Calculated properties

DD-PBE0 on HSE06 geometries predicts that Be on Si's site next to P on Si's site in 4H-SiC (P63mc) (4H polytype, charge 0, spin 1/2, on the hexagonal site of Si and the quasi-cubic site of Si, about C1 symmetry, nucleus: C with 1 Be at 1.81 Å and 3 Si at 1.84 to 1.86 Å, 3.2 Å from the atom with the most spin) has a ¹³C Fermi contact term a of 9.85 MHz, a b(¹³C) (where A∥ = a + 2b) of 6.47 MHz and a net spin within the atom's Voronoi cell of 0.058 electrons.

harmonic transition-state theory on RPBE//rev-vdW-DF2 gives the H-loss step SiH3I* → SiH2I* + H* on the ScSi(010) slab (Sc/Si-terminated, bulk cell edges c < a < b) (remark: a bond is so stretched that an adsorbate may be little more than its pieces; the path may rise further; the barrier may be far too high, as the path may not begin at the reactant's lowest pose; it probably has a faster way to split; only an estimate, as no saddle converged) a log10(k_rev/s⁻¹) at 300 °C, per site at unit coverages of -0.8.

HSE06 predicts that W on Ga's site with added H near the interface of amorphous SiO2 on amorphous InGaZnO4 (model 2) (1.8 Å into the amorphous InGaZnO4 from interface 1) (remark: one site in one model; a metastable level; the glass itself may hold the carrier; the passivant doesn't stay bonded at the defect; includes a wider rearrangement of the stack; an unsure charge correction; not checked against measurements) has a +3/+2 trap level above the valence band edge of amorphous InGaZnO4 of 2.32 eV.

rev-vdW-DF2 predicts that the reaction Ru(C6H6)(chd)* → Ru(cyclo[CH2CHCHCHCHCH])(C6H6)* + H* on Ru(10-15) precovered with 5.9 CO per nm² (1.69 nm² cell, chd: 1,3-cyclohexadiene) (remark: this method missed its lab check on clean surfaces' barriers; an adsorbate's ring lies on the surface, and has nearly left its metal) has a barrier height from the adsorbed reactant to the transition state of 0.50 eV.

HSE06 on r2SCAN geometries gives an O atom (bonded to 2 In and 1 Ga; 2.56 Å from the defect) at interstitial H (charge +1; as a hydroxyl; nearest metals In at 2.5 Å, In at 2.5 Å, In at 2.7 Å, Zn at 3.0 Å and In at 3.3 Å) in amorphous In-Ga-Zn oxide (In:Ga:Zn = 2:1:2) (remark: such values missed their lab check; a learned potential made the glass) a ¹⁷O quadrupolar coupling constant C_Q of 5.49 MHz.

RPBE on r2SCAN geometries gives an Na atom dissolved interstitially in amorphous Ru72B28 (relaxed from the largest voids, mean over sites) (remark: not checked against measurements; a learned potential made the glass) a solution energy with bulk sodium as the reference state of 2.79 eV.

HSE06 gives the N-Sn pair (N_Si–Sn_Si) in diamond cubic Si (Fd-3m) (net spin 0 μB at charge +1 and 1 μB at charge 0) an E(+/0) - E_VBM of 0.70 eV and an E_CBM - E(+/0) of 0.44 eV.

DD-PBE0 on HSE06 geometries predicts that a Ru atom occupying a Sn lattice site (Ru_Sn) in cassiterite (SnO2) (charge 0, spin 1, about D2h symmetry, nucleus: Sn with 6 O at 2.06 to 2.07 Å, 3.7 Å from the atom with the most spin, mean of 4 alike) has a net spin within the atom's Voronoi cell of 0.000 electrons.

r2SCAN+rVV10 with HSE06 band edges gives an Ag interstitial defect (Ag_i) in ordered Ga0.5Al0.5Sb (P-4m2) (an ordered alloy) (remark: a lower state may be missing; the guest may have taken a host atom's site; spin-orbit coupling matters here, and is left out; less sure for a partly filled d or f shell) an E(+/−) - E_VBM of 0.92 eV and an E_CBM - E(+/−) of 0.17 eV.

r2SCAN predicts that cleavage through a sheet of Mo on Rh sites in the (111) plane of Rh (Fm-3m) (4.0 Mo per nm² or 1 per 4 primitive cells of the plane, neutral cell, cut between atomic planes 2.19 Å apart) (remark: this method missed its lab check; r2SCAN probably overstates the clean faces' magnetism) has a segregation energy per Mo atom from the bulk to the relaxed fracture surface (negative for an embrittler) of 0.44 eV and a relative change in relaxed W_sep vs. the pure crystal of 6.2 %.

transition-state theory on PBEsol with r2SCAN+rVV10's prefactor predicts that a single adatom of Ni at a step of type A (square microfacet) on Cu(111) (remark: the same calculation in r2SCAN+rVV10 missed its lab check on barriers; only a scale, as the barrier is under 3 kT) has a rate constant k(25 °C) per path for terrace hops of 1.6e+11 s⁻¹, a rate constant k(100 °C) per path for terrace hops of 2.7e+11 s⁻¹, a rate constant k(250 °C) per path for terrace hops of 4.8e+11 s⁻¹ and a rate constant k(400 °C) per path for terrace hops of 6.7e+11 s⁻¹.

r2SCAN molecular dynamics gives one impact of a neutral 25 eV Xe atom on bare monoclinic HfO2(-111) (incident along the normal, on a line that passes 0.80 Å from O 1.2 Å below the top and 1.59 Å from Hf 1.2 Å below the top, slab at 0 K, depths below the host's highest atom, negative above it) (remark: one trajectory, not a mean) a ΔPE at 60.2 fs of 12.21 eV, a ΔPE at 80.1 fs of 12.67 eV, a ΔPE at 163.8 fs of 16.28 eV, a ΔPE at 220.8 fs of 13.35 eV, a ΔPE at 247.8 fs of 12.82 eV and a ΔPE at 301.6 fs of 8.72 eV.

r2SCAN-D4/SMD//B3LYP-D4 gives the aqueous cleavage of the Si-P bond of SiH2(OH)-PH2 (a cluster model of phosphorus-doped silicon) by HF with H3O⁺ (3 further explicit waters, etchant at 1 mol/L, its parts already together, associative path) (remark: this method missed its lab check) a complexation free energy at 25 °C (reactant complex minus separated reactants) of 25.5 kJ mol⁻¹, a G_rel of the 1st TS (Si–F formation with 2-fold H transfer, 25 °C, separated reactants as reference) of 50.5 kJ mol⁻¹, a relative Gibbs energy of intermediate 1 (adduct, 25 °C, separated reactants = 0) of 21.0 kJ mol⁻¹, a ΔG of TS2 vs. separated reactants (H transfer, 25 °C) of 42.1 kJ mol⁻¹, a Gibbs free energy of the second intermediate (adduct) relative to the separated reactants at 25 °C of 15.3 kJ mol⁻¹ and a free energy of adduct intermediate IM3 with respect to the isolated reactants at 25 °C of -1.1 kJ mol⁻¹.

HSE06 on r2SCAN+rVV10 geometries gives wurtzite GaN co-doped with Sr (12.5% of cation sites) and Hf (12.5% of cation sites) (stress-free, one quasi-random Ga36Sr6Hf6N48 cell, uniform polarization reversal through the layered hexagonal structure) a calculated band gap Eg (at the transition state) of 2.04 eV.

r2SCAN predicts that Ni-for-Rh substitution at the Σ5 (310)[001] symmetric tilt grain boundary in RhAl of CsCl type (substituting on the most open Rh site, one solute atom per 0.84 nm²) (remark: not checked against measurements) has an impurity segregation energy with respect to a substitutional lattice site in bulk RhAl (negative if bound) of 0.07 eV.

binary-encounter-Bethe (BEB) theory on G0W0 levels//ωB97X-D3(BJ) predicts that gaseous Sn(O2CH) (name: (formato)tin) (remark: not checked against measurements) has a 50 eV total electron ionisation (EI) cross-section of 9.04 Å², a 70 eV total electron ionisation (EI) cross-section of 9.41 Å², a 100 eV total electron ionisation (EI) cross-section of 9.10 Å², a 200 eV total electron ionisation (EI) cross-section of 7.24 Å², a 500 eV total electron ionisation (EI) cross-section of 4.29 Å² and a 1000 eV total electron ionisation (EI) cross-section of 2.61 Å².

RPBE//rev-vdW-DF2 gives bond cleavage in adsorbed SiBr3Cl yielding SiBr3* + Cl* on the Mo/Si termination of tetragonal MoSi2(110) (remark: not checked against measurements) an energy of reaction with all species adsorbed separately of -0.48 eV.

PBEsol + Boltzmann transport gives rock-salt LuS (remark: the same calculation in r2SCAN missed its lab check) an electron-phonon resistivity ρe-ph at T = 295 K of 19.1 μΩ-cm and an electron-phonon resistivity ρe-ph at T = 373 K of 24.4 μΩ-cm.

RPBE//r2SCAN+rVV10 gives the reaction Ga* + F* + CF3COOH(g) → Ga(CF3COO)* + HF(g) at a top Ga atom (originally bonded to 3 F and 2 O) on fluorinated β-Ga2O3(010), θ(F) = 11.6 nm⁻² (1.37 nm² cell) (remark: not checked against measurements; the surface is metastable, as it has a lower form) a ligand-uptake reaction energy of -0.36 eV.

HSE06 on r2SCAN geometries predicts that a Zn atom (bonded to 4 O; to 5 O without the defect; 2.47 Å from the defect) at an O vacancy holding two H (charge +2; as one H on metal and a hydroxyl; the missing O was bonded to 1 In and 2 Zn; nearest metals Zn at 1.7 Å, In at 2.1 Å, Zn at 2.5 Å, In at 3.4 Å and In at 3.5 Å) in In-Zn-O in the amorphous phase (In:Zn at. ratio 2:1) (remark: such values missed their lab check; a learned potential made the glass; the sign means little, as η is near 1) has a ⁶⁷Zn NMR quadrupolar coupling parameter C_Q of -27.2 MHz.

PBEsol ΔSCF on HSE06 geometries predicts that an N atom (bonded to 4 Ga at 1.88 to 2.04 Å; 1.9 Å from the defect's centre; 1.5 Å into the GaN from the interface at the Ga face (0001) of GaN) at a Ga dangling bond (backed by three N) (charge +1; 1.2 Å into the GaN from the interface at the Ga face (0001) of GaN) in a stack of HfO2 on GaN(0001) (remark: atoms' shifts narrowly missed their lab check; one small model of the interface) has an EB(N 1s) − ⟨EB⟩(N 1s inside defect-free GaN) of 0.75 eV, a N 1s binding energy shift due to initial-state effects, relative to the line averaged over the GaN interior before the defect is introduced of 0.79 eV and a total N 1s BE shift minus its initial-state part (ref. mean line inside defect-free GaN) of -0.04 eV.

PBEsol gives Zn transport along the coincidence interface of Ru(0001) with TiN(111), Ti-terminated (matched at 16:13 surface cells, rotated by 13.9°, TiN strained by 0.3% and 0.3%) (remark: the same calculation in r2SCAN missed its lab check; an idealized interface) a segregation energy relative to the most stable site in bulk Ru (negative = favourable) of -0.60 eV.

RPBE predicts that Si substituting for Al at the coincidence interface of Al-terminated θ-CuAl2(001) with Ti(0001) (one solute atom per 1.08 nm², matched at 3:15 surface cells, rotated by 15°, Ti strained by 0.1% and -3.6%) (remark: not checked against measurements; an idealized interface, with no sites tried inside the Ti; the partner has distorted; may depend strongly on the coverage; the interface was relaxed in a higher electronic state; the solute relaxes over 1 Å off that site) has a solute binding energy at the most stable site relative to a substitutional site in bulk CuAl2, negative if bound of -0.69 eV.

HSE06//r2SCAN+rVV10 predicts that Ge(111) bearing one H per top Ge atom, following adsorption of 4.8 HCl per nm² (1.25 nm² cell) (remark: a rebuilt layer, which a real surface needn't reach; r2SCAN+rVV10 missed its lab check on level shifts) has a change in vacuum level on surface modification, aligned to the potential in the slab interior of 0.81 eV.

DD-PBE0 on HSE06 geometries gives a Co interstitial defect (Co_i) in zinc-blende Si0.5Ge0.5 (F-43m) (an ordered alloy, charge +1, spin 1, about Td symmetry, nucleus: Co with 4 Si at 2.45 to 2.46 Å and 6 Ge at 2.80 to 2.81 Å, part of the defect and with the most spin) (remark: not checked against measurements) a cobalt-59 electric quadrupole coupling constant eQV_zz/h of 0.00 MHz.

LAK on r2SCAN geometries predicts that an O atom (bonded to 4 In; 3.86 Å from the defect) at interstitial H (charge +1; as a hydroxyl; nearest metals Zn at 2.4 Å, In at 2.6 Å, Zn at 2.7 Å, In at 2.7 Å and In at 2.8 Å) in In-Zn-O in the amorphous phase (In:Zn at. ratio 5:1) (remark: such values missed their lab check; a learned potential made the glass) has a ¹⁷O quadrupolar coupling constant C_Q of 1.02 MHz.

HSE06 predicts that an In dangling bond (backed by two P and one O) with Mg in place of the In near the interface of Al2O3 on In-terminated InP(001) (0.4 Å into the InP from interface 1, the upper cation-terminated (001) face of InP against Al2O3) (remark: one site in one model; includes a wider rearrangement of the stack; a hybrid's energy for a metal is a doubtful reference; not checked against measurements) has a passivation reaction energy (negative if exothermic) exchanging atoms with hcp Mg and tetragonal In (Fermi level at mid-gap of InP) of -1.42 eV.

optB86b-vdW on r2SCAN geometries predicts that Ti diffusion via vacancies in NiSi2 (Fm-3m) (on Ni's site, paired with a vacancy of Ni, rich limits set by the pure elements or spontaneous vacancies, ignoring other compounds) (remark: the same calculation in r2SCAN missed its lab check; an upper bound; diffusion in real samples may be far faster) has an activation energy of diffusion with equilibrium vacancies, Ni-rich of 3.47 eV and an activation energy of diffusion with equilibrium vacancies, Si-rich of 2.49 eV.

HISS predicts that Ga_i point defect near the interface of a-Al2O3 on a-InGa3Zn2O8 (2.3 Å into the amorphous InGa3Zn2O8 from interface 1, bonded to 4 O at charge +3) (remark: one site in one model; shallow levels aren't counted; includes a wider rearrangement of the stack) has an equilibrium charge state over the entire bandgap of amorphous InGa3Zn2O8 of 3 e.

ωB97M-V/C-PCM//B3LYP-D4 predicts that Si–Si bond breaking in SiF3–SiF3 by the F⁻ ion in aqueous medium, a molecular cluster model of silicon (3 further explicit waters, etchant at 1 mol/L, associative path) (remark: this method missed its lab check) has a ΔG‡ at 25 °C (maximum rise in G from the reactants or any prior minimum) of 46.2 kJ mol⁻¹ and a decadic logarithm of the Eyring–Polanyi rate per bond in s⁻¹ at 25 °C with etchant at 1 mol dm⁻³ of 4.7.

TASK gives H_i near the interfaces of Hf0.5Zr0.5O2 with a SiO2 interlayer on Si(001) (2.3 Å into the amorphous Hf0.5Zr0.5O2 from interface 2, the first interface of SiO2 with Hf0.5Zr0.5O2, bonded to 1 O at charge +1, bonded to 2 Hf at charge -1) (remark: one site in one model; includes a wider rearrangement of the stack; not converged with the cell's size; the same calculation in HSE06 missed its lab check) a thermodynamic transition level ε(+1/-1) relative to the Si valence band maximum of 0.43 eV.

PBEsol ΔSCF on r2SCAN+rVV10 geometries gives a Co atom (bonded to 5 C and Co) of intact adsorbed dicobalt hexacarbonyl tert-butylacetylene on Ir(111)-(2×2)-O (θ = 1/4, fcc sites) (coverage 0.98 per nm²) (remark: not checked against measurements; at best metastable, as a reacted form is lower; less sure for a transition metal in a compound) a core-level Co 2p3/2 binding-energy shift (relative to Co bonded to 5 C and Co in gaseous CCTBA, after adding the adsorbate-free surface's work function) of -1.64 eV.